Calculated properties

Cu4TiS4 [I-42m], (001) surface, 20.9 Å film
functional: PBEsol
ionization energy: 5.6 eV

monoclinic hafnium titanium oxide (HfTiO4) [C2/m], (001) surface plane, t_film = 19.6 Å
functional: PBE
ionization energy: 6.7 eV

orthorhombic gallium aluminum arsenide (GaAlAs2) [Pmc2_1], (010) surface plane, t_film = 20.8 Å
functional: MS2
ionization energy: 5.3 eV

monoclinic GaNbS2Se2 [Pm], 2D sheet, 2-layer
functional: r2SCAN+rVV10
remark: doubtful: the smearing may have much effect on the result
ionization energy: 5.5 eV